Simulation summary

formula & case & method & remark & result \\
\hline
interstitial O₂ in amorphous In-Ga-O (In:Ga = 2:1) & next to a void, where at charge 0 it settles as molecular O₂ in the triplet state, one O lacking metal bonds and the other forming a 2.62 Å bond to In & HSE06 (relaxed in HSE06) & a learned potential made the glass; not checked against measurements, and a related check on crystals missed; one site in one model; the glass itself moved as HSE06 relaxed it & effective U of the defect -0.04 eV \\
interstitial H near the interface of pseudomorphic Al0.5Ga0.5N on GaN(0001) & 5.3 Å into the GaN from interface 1, the Ga face, (0001), of GaN against Al0.5Ga0.5N, bonded to 1 N at charge +1, bonded to 3 Ga at charge -1 & TASK & one site in one model; the same calculation in HSE06 missed its lab check & effective correlation energy U_eff at charge state 0 -1.98 eV \\
Si DB backed by three C atoms near the 4H-SiC(11̄00)/SiO₂ interface & depth 0.3 Å in 4H-SiC, interface 1 & TASK & one site in one model; the same calculation in HSE06 failed its lab check & effective correlation energy U_eff at charge state 0 1.55 eV \\
interstitial H near the interface of GeO2 on Ge(001) & 6.3 Å into the Ge from interface 1, bonded to 2 Ge at charge +1, bonded to 1 Ge at charge -1 & hybrid DFT (HSE06) & one site in one model; its depth differs with its charge; this method missed its lab check & effective correlation energy U_eff at charge state 0 -0.38 eV \\
a-InGaZnO (In:Ga:Zn = 2:1:1) with one O atom replaced by N & O site with d(O–Zn) = 1.98 Å and d(O–In) = 2.07, 2.15, 2.28 Å in the defect-free cell & HISS & a learned potential made the glass; not checked against measurements, and a related check on crystals missed; a single hole may be bound too weakly; one site in one model & effective U of the defect -0.94 eV \\
an interstitial O2 molecule in amorphous In-Ga-Zn oxide (In:Ga:Zn = 4:1:1) & at a site beside a void where it rests at charge 0 as a triplet O2 molecule, with O bonded to no metal, and O bonded to no metal & hybrid DFT (HSE06) & a learned potential made the glass; not checked against measurements, and a related check on crystals missed; one site in one model & effective U of the defect -0.29 eV \\
an O vacancy near the interface of amorphous Al2O3 on amorphous InGa3Zn2O8 & 1.6 Å into the amorphous InGa3Zn2O8 from interface 2, at a site bonded to 1 Ga + 2 Zn & HISS & one site in one model; includes a wider rearrangement of the stack; a lower structure may be missing; the same calculation in HSE06 missed its lab check & effective correlation energy U_eff at charge state +1 -2.36 eV \\
interstitial H near the interface of Al2O3 on As-terminated In0.5Ga0.5As(001) & depth 1.2 Å in In₀.₅Ga₀.₅As from interface 2, bottom In₀.₅Ga₀.₅As(001) face (As-terminated) in contact with Al₂O₃, As coordination 1 at charge +1 and 1 at charge -1 & hybrid DFT (HSE06) & one site in one model; includes a wider rearrangement of the stack; this method missed its lab check & effective correlation energy U_eff at charge state 0 -0.77 eV \\
near-interfacial V_O in an amorphous HfO₂/In₃GaZn₂O₈ bilayer, both layers amorphous & at a depth of 0.5 Å in amorphous In₃GaZn₂O₈ from interface 1, with 1 Ga, 1 Hf and 1 Zn nearest neighbors & HISS & one site in one model; a lower structure may be missing; the same calculation in HSE06 missed its lab check & effective correlation energy U_eff at charge state +1 -1.31 eV \\
N_O defect in amorphous InGaZnO₄ with a low mass density of 5.53 g cm⁻³ & oxygen site, nearest neighbors in the defect-free cell: Ga 1.83 Å, Zn 1.98 Å, In 2.16 Å, Zn 2.49 Å & DD-PBE0 & a learned potential made the glass; not checked against measurements, and a related check on crystals missed; a single hole may be bound too weakly; one site in one model & effective U of the defect 0.84 eV \\
interstitial H near the SiO₂/GaN interfaces on both polar faces & in SiO₂ (amorphous), d = 0.1 Å from interface 2 with GaN(0001̄), N face, bonded to 1 N and to 1 Si in charge states +1 and -1, respectively & DFT (r2SCAN) & one site in one model; the H stays a proton, with its electrons on the stack's own atoms; the same calculation in HSE06 missed its lab check & effective correlation energy U_eff at charge state 0 -1.15 eV \\
a Ga vacancy near the interface of Al2O3 on GaN(0001) & 1.6 Å into the GaN from interface 2, the N face, (000-1), of GaN against Al2O3, at a site bonded to 4 N & hybrid DFT (HSE06) & one site in one model; the defect moves or rebonds away from this site; this method missed its lab check & effective correlation energy U_eff at charge state +2 0.84 eV; effective correlation energy U_eff at charge state +1 -0.72 eV; effective correlation energy U_eff at charge state 0 0.20 eV \\
near-interfacial V_O in an amorphous Al₂O₃/InGaZn₄O₇ bilayer, both layers amorphous & 5.0 Å deep in the a-InGaZn₄O₇ layer measured from interface 1, bonded to 1 Ga and 3 Zn & HISS & one site in one model; includes a wider rearrangement of the stack; a lower structure may be missing; the same calculation in HSE06 missed its lab check & effective correlation energy U_eff at charge state +1 -1.45 eV \\
an interstitial O2 molecule in amorphous Ga-Zn oxide (Ga:Zn = 5:1) & at a site beside a void where it rests at charge 0 as a triplet O2 molecule, with O bonded to no metal, and O bonded to no metal & DD-PBE0 & a learned potential made the glass; not checked against measurements, and a related check on crystals missed; one site in one model & effective U of the defect 0.42 eV \\
O₂ molecule at an interstitial site in amorphous InGaZnO with an In:Ga:Zn ratio of 1:1:2 & void-adjacent site whose q = 0 configuration is triplet O₂ with neither O metal-bound & HISS & a learned potential made the glass; not checked against measurements, and a related check on crystals missed; one site in one model & effective U of the defect 0.16 eV \\
O_i defect in amorphous In-Ga oxide, cation ratio In:Ga = 1:5 & at a site where it rests at charge 0 as a peroxide ion, with O bonded to Ga at 1.94 Å, Ga at 1.95 Å, and O bonded to Ga at 1.94 Å & HISS & a learned potential made the glass; not checked against measurements, and a related check on crystals missed; a single hole may be bound too weakly; one site in one model; includes a lasting rearrangement of the glass & effective U of the defect -1.11 eV \\